According to GW (G0W0@r2SCAN), AgAsCaSr [F-43m] (in the unit cell of SrCaAgSb) has a calculated direct band gap of 0.225 eV.
At the r2SCAN+D3(BJ) level, zinc-blende BeS [F-43m] (-1% biaxial strain in the (111) plane) shows an average volume per atom of 14.1 Å³ per atom.
At the r2SCAN meta-GGA level, NaO4PV [I-4] (in the unit cell of NaBVO4) shows a maximum atom-resolved spin moment of 2.231 μ_B.
At the MS2 level, AlMoRu [I4mm] shows an E_f of -0.37 eV per atom.